Computed values

1. LaBS3 (P2_1/m): r2SCAN meta-GGA square root of the per-axis mean-square displacement (MSD) of La at 0 K 0.041 angstrom, square root of the per-axis mean-square displacement (MSD) of B at 0 K 0.061 angstrom, square root of the per-axis mean-square displacement (MSD) of S at 0 K 0.058 angstrom